orthorhombic yttrium tungstate by r2SCAN => electronic part of the relative permittivity at the r²SCAN level 2.65
NaBa₄Lu₃H₆O₆ (space group R3̄) by r2SCAN => electronic part of the relative permittivity at the r²SCAN level 3.95